| Compound | Symmetry | Case | observed | Functional | Remark | Static permittivity |
|---|---|---|---|---|---|---|
| Ba1 H2 | Fm3̄m | - | - | DFT-PBEsol | - | 11.0 |
| Ge1 Hf3 O8 | P4̄2m | in the Hf₃ZrO₈ lattice | - | DFT-r2SCAN | doubtful: two programs disagree under PBEsol | 22.4 |
| Mg1 Te2 Zn1 | P3m1 | - | - | DFT-PBE | doubtful | 10.0 |
| calcite (CaCO₃) | - | - | static permittivity = 8 (calcite, typical rounded value, at MHz to GHz) | DFT-PBE | - | 8.5 |